- Ni2 O6 Te1 (P312): GGA-PBE maximum local magnetic moment 1.45 μB, μ0M 0.00 T, E(lowest non-FM order) − E(FM) -29 meV per magnetic atom
- Co3 Mn2 Y1 (P6/mmm): r²SCAN maximum local magnetic moment 3.35 μB, μ0M 1.44 T, magnitude of the spin polarization at the Fermi level 52 %, E(lowest non-FM order) − E(FM) 96 meV per magnetic atom
- lead manganite (PbMnO3) (Fd-3m): r²SCAN maximum local magnetic moment 2.42 μB, μ0M 0.50 T, magnitude of the spin polarization at the Fermi level 89 %, E(lowest non-FM order) − E(FM) 12 meV per magnetic atom
- Mn2CuBi2 (P-6m2): r²SCAN maximum local magnetic moment 4.13 μB, μ0M 0.88 T, magnitude of the spin polarization at the Fermi level 5 %, E(lowest non-FM order) − E(FM) 99.4 meV per magnetic atom
- Cr1 O5 Os1 Sr2 (I4mm): r²SCAN maximum local magnetic moment 2.16 μB, μ0M 0.00 T, magnitude of the spin polarization at the Fermi level 100 %
- F6 Fe2 K1 (Imma): r²SCAN+U maximum local magnetic moment 4.06 μB, μ0M 0.00 T, E(lowest non-FM order) − E(FM) -40 meV per magnetic atom
- Br2 Cs5 P2 V1 (P42/mmc): r²SCAN maximum local magnetic moment 1.34 μB, μ0M 0.06 T, magnitude of the spin polarization at the Fermi level 100 %, E(lowest non-FM order) − E(FM) 113 meV per magnetic atom
- Cl1 Cu1 H3 O3 Zn1 (P21/m): r²SCAN+rVV10 maximum local magnetic moment 0.68 μB, μ0M 0.00 T, E(lowest non-FM order) − E(FM) -1 meV per magnetic atom
- U5N4S (P63/mmc): r²SCAN (remark: the magnetic order is undecided) maximum local magnetic moment 1.80 μB, μ0M 0.21 T, magnitude of the spin polarization at the Fermi level 5 %, E(lowest non-FM order) − E(FM) -22 meV per magnetic atom
- Cs3 Fe1 O3 (C2/m): r²SCAN+U maximum local magnetic moment 3.68 μB, μ0M 0.00 T, E(lowest non-FM order) − E(FM) -37.5 meV per magnetic atom
- F12 Li5 Ni2 (R3): r²SCAN+U maximum local magnetic moment 2.23 μB, μ0M 0.19 T
- Co2 Cu1 Zr6 (I4/mcm): r²SCAN (remark: the magnetic order is undecided) maximum local magnetic moment 0.58 μB, μ0M 0.00 T, magnitude of the spin polarization at the Fermi level 0.0 %, E(lowest non-FM order) − E(FM) -2 meV per magnetic atom